Simulation summary

DFT (r2SCAN) predicts that C$_{2}$MoNb (Pmm2, #25) ((001) in-plane biaxial strain of +0.5%) has a DOS within ~0.2 eV of E$_{F}$ of 0.615 states/eV per atom, an average electron speed at the Fermi level of 3.703 10⁵ m/s, a strain energy E$_{s}$ of 1.209 meV atom⁻¹ and an avg. in-plane stress (+ = tension) of 3.377 GPa.
rev-vdW-DF2 gives SnSiPAs (R3m) (remark: doubtful) a DOS within ~0.2 eV of E$_{F}$ of 0.297 states/eV per atom.
DFT-PBE gives LiPd (Pm-3m) (on the lattice of MgPd) a DOS within ~0.2 eV of E$_{F}$ of 0.319 states/eV per atom, an average electron speed at the Fermi level of 7.747 10⁵ m/s, a Hill shear modulus of 13.43 GPa, a VRH Young's modulus of 34.27 GPa, a stiffness matrix element C11 of 31.87 GPa and a stiffness matrix element C12 of 22.24 GPa.
DFT (r2SCAN) predicts that AgAlNi$_{2}$ (P3m1, #156) has a DOS within ~0.2 eV of E$_{F}$ of 0.623 states/eV per atom, an average electron speed at the Fermi level of 3.331 10⁵ m/s, a spin polarisation near the Fermi level of -41.63 % and a largest atomic spin magnetic moment of 0.879 μ_B.
DFT (LDA) predicts that AgIn$_{2}$ (Fm$\bar{3}$m, #225) has a DOS within ~0.2 eV of E$_{F}$ of 0.343 states/eV per atom and an average electron speed at the Fermi level of 12.77 10⁵ m/s.
DFT (r2SCAN) gives Si$_{2}$TiV (R$\bar{3}$m, #166) a DOS within ~0.2 eV of E$_{F}$ of 0.681 states/eV per atom and an average electron speed at the Fermi level of 2.951 10⁵ m/s.
DFT (r2SCAN) predicts that Cd$_{3}$GaN (Pm$\bar{3}$m, #221) has a DOS within ~0.2 eV of E$_{F}$ of 0.543 states/eV per atom.
DFT-PBE gives C$_{5}$WZr$_{4}$ (R$\bar{3}$m, #166) a DOS within ~0.2 eV of E$_{F}$ of 0.235 states/eV per atom.
DFT (r2SCAN) predicts that Nb$_{2}$O$_{3}$Se (P3m1, #156) has a DOS within ~0.2 eV of E$_{F}$ of 0.986 states/eV per atom.
DFT-PBE gives CoGePt$_{3}$Si$_{3}$ (Pm, #6) ((010) plane strained biaxially by +2%, remaining dimensions unchanged) a DOS within ~0.2 eV of E$_{F}$ of 0.319 states/eV per atom, a strain energy E$_{s}$ of 13.22 meV atom⁻¹ and an avg. in-plane stress (+ = tension) of 6.945 GPa.
DFT (r2SCAN) gives Hf3VN4 (Pm-3m) (on the lattice of Hf3TiN4) (remark: doubtful) a DOS within ~0.2 eV of E$_{F}$ of 0.220 states/eV per atom, a Hill shear modulus of 183.6 GPa, a VRH Young's modulus of 451.9 GPa, a stiffness matrix element C11 of 628.0 GPa, a stiffness matrix element C12 of 105.6 GPa and a stiffness matrix element C44 of 144.5 GPa.
revPBE predicts that tetragonal As$_{2}$BaFe$_{2}$ ((001) in-plane biaxial strain of -1%) (remark: doubtful) has a DOS within ~0.2 eV of E$_{F}$ of 0.700 states/eV per atom.
DFT-PBEsol gives ZrNb2N3 (P-3m1) a DOS within ~0.2 eV of E$_{F}$ of 0.438 states/eV per atom.
DFT-PBEsol gives MoN$_{2}$Ti (P$\bar{6}$m2, #187) ((0001) in-plane biaxial strain of +0.8%) a DOS within ~0.2 eV of E$_{F}$ of 0.361 states/eV per atom, an average electron speed at the Fermi level of 2.037 10⁵ m/s, a strain energy E$_{s}$ of 2.869 meV atom⁻¹ and an avg. in-plane stress (+ = tension) of 6.006 GPa.
DFT (r2SCAN) predicts that CTa (P$\bar{6}$m2, #187) (in the unit cell of TaN) has a DOS within ~0.2 eV of E$_{F}$ of 0.693 states/eV per atom and an average electron speed at the Fermi level of 4.292 10⁵ m/s.
DFT-PBEsol gives fluorite-type CoSi$_{2}$ ((111) plane strained biaxially by -1.5%, remaining dimensions unchanged) a DOS within ~0.2 eV of E$_{F}$ of 0.327 states/eV per atom, an average electron speed at the Fermi level of 7.720 10⁵ m/s, a strain energy E$_{s}$ of 8.460 meV atom⁻¹ and an avg. in-plane stress (+ = tension) of -7.398 GPa.
DFT-PBE gives NbW (Cmmm, #65) (in the unit cell of VW) a DOS within ~0.2 eV of E$_{F}$ of 0.494 states/eV per atom and an average electron speed at the Fermi level of 9.232 10⁵ m/s.
DFT-PBEsol gives Ag3Zn (Pm-3m) (remark: doubtful) a DOS within ~0.2 eV of E$_{F}$ of 0.266 states/eV per atom.
r²SCAN+D3(BJ) predicts that Se (Pbam, #55) has a DOS within ~0.2 eV of E$_{F}$ of 0.474 states/eV per atom.
DFT (LDA) predicts that CNTiW (Pmm2, #25) has a DOS within ~0.2 eV of E$_{F}$ of 0.651 states/eV per atom and an average electron speed at the Fermi level of 2.498 10⁵ m/s.
DFT (LDA) gives AgIn$_{3}$ (Immm, #71) a DOS within ~0.2 eV of E$_{F}$ of 0.377 states/eV per atom.
DFT (LDA) gives AsGaPb$_{2}$Y$_{2}$ (Amm2, #38) a DOS within ~0.2 eV of E$_{F}$ of 0.434 states/eV per atom.
LAK predicts that Co$_{5}$Gd (P6/mmm, #191) has a DOS within ~0.2 eV of E$_{F}$ of 1.156 states/eV per atom, a spin polarisation near the Fermi level of -69.34 % and a largest atomic spin magnetic moment of 6.512 μ_B.
DFT-PBEsol predicts that AgAl$_{4}$Cu (P4/mmm, #123) has a DOS within ~0.2 eV of E$_{F}$ of 0.310 states/eV per atom.
DFT-PBE gives ordered Si$_{0.5}$Ge$_{0.5}$ (Iba2, #45) ((001) in-plane biaxial strain of +2.4%) a DOS within ~0.2 eV of E$_{F}$ of 0.122 states/eV per atom.
DFT (LDA) predicts that BrFe$_{2}$P (R$\bar{3}$m, #166) (at a pressure of 9 GPa) (remark: doubtful) has a DOS within ~0.2 eV of E$_{F}$ of 0.585 states/eV per atom and a spin polarisation near the Fermi level of -43.72 %.
DFT (r2SCAN) gives ReSeTe (R3m) a DOS within ~0.2 eV of E$_{F}$ of 0.755 states/eV per atom and an average electron speed at the Fermi level of 3.240 10⁵ m/s.
DFT-PBEsol gives OsPTi (P$\bar{6}$2m, #189) ((10$\bar{1}$0) in-plane biaxial strain of -1%) (remark: doubtful: the average over energy may be far from the value at the Fermi level itself, and can even change the other way) a DOS within ~0.2 eV of E$_{F}$ of 0.708 states/eV per atom.
DFT-PBE gives Ir$_{3}$LaPb$_{2}$ (P6/mmm, #191) a DOS within ~0.2 eV of E$_{F}$ of 0.531 states/eV per atom.
DFT-PBEsol gives CuPd$_{3}$Sn$_{4}$ (P$\bar{3}$m1, #164) (in the unit cell of Au$_{3}$CuSn$_{4}$) a DOS within ~0.2 eV of E$_{F}$ of 0.517 states/eV per atom.
DFT (r2SCAN) gives RuNiSi4 (R-3m) a DOS within ~0.2 eV of E$_{F}$ of 0.327 states/eV per atom.
DFT-PBE gives ordered TaS$_{0.5}$Se$_{1.5}$ (P3m1, #156) a DOS within ~0.2 eV of E$_{F}$ of 0.764 states/eV per atom.